Calculated properties

Formula; Case; Functional; Remark; Shortest edge of the pseudocubic cell [Å]; Middle edge of the pseudocubic cell [Å]; Longest edge of the pseudocubic cell [Å]
Hf0.5Zr0.5O2 (Pca2₁); polar-phase (101) in-plane lattice, ε∥ = -1%, this phase in its lowest-energy epitaxial orientation, single quasirandom Hf16Zr16O64 supercell; LDA; not checked against measurements; 4.947; 5.009; 5.197
monoclinic Hf0.5Zr0.5O2 (P21/c) alloyed with Ca and W at 3.12% and 3.12% of the metal sites, respectively; cell and ions relaxed to zero stress, single Hf15Zr15CaWO64 SQS cell; r2SCAN+rVV10; not checked against measurements; 5.112; 5.211; 5.266
P42/nmc tetragonal Hf0.5Zr0.5O2, Tb on 18.8% of cation sites, compensating O vacancies on 4.69% of O sites; cell and ions relaxed to zero stress, single Hf13Zr13Tb6O61 SQS cell; r2SCAN+rVV10; "not checked against measurements; the tetragonal cell is distorted, and is tetragonal only on average; nearer to cubic than to tetragonal"; 5.136; 5.145; 5.147
Ga-doped antipolar orthorhombic Pbca Hf0.5Zr0.5O2 with 12.5% Ga on the cation sites and 3.12% charge-compensating O vacancies on the O sites; polar-phase (001) in-plane lattice, ε∥ = +2%, this phase in its lowest-energy epitaxial orientation, single quasirandom Hf14Zr14Ga4O62 supercell; PBEsol; not checked against measurements; 4.898; 5.114; 5.349
monoclinic (P21/c) HfO2 with Ho on 6.25% of the cation sites and compensating vacancies on 1.56% of the O sites; stress-free, one quasi-random Hf30Ho2O63 cell; r2SCAN+rVV10; not checked against measurements; 5.128; 5.188; 5.292
monoclinic (P21/c) HfO2 with Ba on 6.25% of the cation sites and W on 6.25% of the cation sites; stress-free, one quasi-random Hf28Ba2W2O64 cell; LDA; not checked against measurements; 5.098; 5.184; 5.245
tetragonal (P42/nmc) HfO2 with Y on 6.25% of the cation sites and Mo on 3.12% of the cation sites; stress-free, one quasi-random Hf29Y2MoO64 cell; LDA; "not checked against measurements; the tetragonal cell has distorted in this method"; 5.037; 5.059; 5.079
Ba-doped antipolar orthorhombic Pbca Hf0.5Zr0.5O2 with 3.12% Ba on the cation sites and 1.56% charge-compensating O vacancies on the O sites; polar-phase (111) in-plane lattice, ε∥ = +2%, this phase in its lowest-energy epitaxial orientation, single quasirandom Zr16Hf15BaO63 supercell; LDA; not checked against measurements; 5.034; 5.086; 5.259
antipolar orthorhombic (Pbca) HfO2 with Ga on 9.38% of the cation sites and V on 9.38% of the cation sites; stress-free, one quasi-random Hf26Ga3V3O64 cell; r²SCAN; not checked against measurements; 4.958; 5.031; 5.192
monoclinic P21/c Hf0.5Zr0.5O2 with 12.5% cation-site Pr doping and 3.12% of O sites vacant for charge compensation; cell and ions relaxed to zero stress, single Hf14Zr14Pr4O62 SQS cell; LDA; not checked against measurements; 5.137; 5.202; 5.271
Al-doped antipolar orthorhombic Pbca ZrO2 with 12.5% Al on the cation sites and 3.12% charge-compensating O vacancies on the O sites; polar-phase (111) in-plane lattice, ε∥ = -2%, this phase in its lowest-energy epitaxial orientation, single quasirandom Zr28Al4O62 supercell; PBEsol; not checked against measurements; 4.970; 5.031; 5.153
Sr-doped antipolar orthorhombic Pbca Hf0.75Zr0.25O2 with 6.25% Sr on the cation sites and 3.12% charge-compensating O vacancies on the O sites; cell and ions relaxed to zero stress, single Hf23Zr7Sr2O62 SQS cell; r2SCAN+rVV10; not checked against measurements; 5.003; 5.105; 5.259
Ho-doped antipolar orthorhombic Pbca ZrO2 with 18.8% Ho on the cation sites and 4.69% charge-compensating O vacancies on the O sites; cell and ions relaxed to zero stress, single Zr26Ho6O61 SQS cell; r²SCAN; "not checked against measurements; the antipolar phase is strongly distorted; a more distorted form of the stress-free antipolar phase is lower"; 5.112; 5.173; 5.269
orthorhombic (oIII, Pca2_1) Hf0.5Zr0.5O2 with 1.56% of its oxygen sites left vacant without charge compensation; polar-phase (001) in-plane lattice, ε∥ = 0%, this phase in its lowest-energy epitaxial orientation, single quasirandom Hf16Zr16O63 supercell; r2SCAN+rVV10; not checked against measurements; 5.040; 5.054; 5.249
aluminum and tungsten co-doped tetragonal-phase HfO2 (P42/nmc), at 12.5% and 6.25% of cation sites, respectively; cell and ions relaxed to zero stress, single Hf26Al4W2O64 SQS cell; r²SCAN; "not checked against measurements; the tetragonal cell is distorted, and is tetragonal only on average"; 5.016; 5.039; 5.223
tetragonal (P42/nmc) HfO2 with Ho on 18.8% of the cation sites and compensating vacancies on 4.69% of the O sites; stress-free, one quasi-random Hf26Ho6O61 cell; PBEsol; "not checked against measurements; the tetragonal cell is distorted, and is tetragonal only on average; nearer to cubic than to tetragonal"; 5.102; 5.111; 5.133
zinc and tungsten co-doped tetragonal-phase ZrO2 (P42/nmc), at 6.25% and 6.25% of cation sites, respectively; cell and ions relaxed to zero stress, single Zr28Zn2W2O64 SQS cell; r2SCAN+rVV10; not checked against measurements; 5.070; 5.074; 5.238
tetragonal (P42/nmc) HfO2 with Nd on 6.25% of the cation sites and compensating vacancies on 1.56% of the O sites; clamped to the polar phase's (111) plane at -2% biaxial strain, in its own lowest orientation, one quasi-random Hf30Nd2O63 cell; r²SCAN; "not checked against measurements; the tetragonal cell is distorted, and is tetragonal only on average"; 5.086; 5.106; 5.161
vacancy-compensated Sr-doped Pca2₁ Hf0.5Zr0.5O2, Sr on 3.12% of cation sites and vacancies on 1.56% of O sites; polar-phase (001) in-plane lattice, ε∥ = +1%, this phase in its lowest-energy epitaxial orientation, single quasirandom Zr16Hf15SrO63 supercell; LDA; not checked against measurements; 4.977; 5.053; 5.259
antipolar orthorhombic (Pbca) Hf0.5Zr0.5O2 with Mg on 3.12% of cation sites, compensating vacancies on 1.56% and uncompensated vacancies on 1.56% of O sites; cell and ions relaxed to zero stress, single Zr16Hf15MgO62 SQS cell; r2SCAN+rVV10; not checked against measurements; 5.012; 5.074; 5.228
Pca2₁ ZrO2 with 6.25% Sn on the cation sites; polar-phase (111) in-plane lattice, ε∥ = -2%, this phase in its lowest-energy epitaxial orientation, single quasirandom Zr30Sn2O64 supercell; LDA; not checked against measurements; 4.982; 4.992; 5.172